Crystal  Symmetry  Method  Result
TaNi9Sb2  Pmmn  r2SCAN  net magnetic moment 0.00 μB/atom
PrScSi  I4/mmm  r2SCAN+rVV10  shear modulus 49 GPa; Young's modulus 119 GPa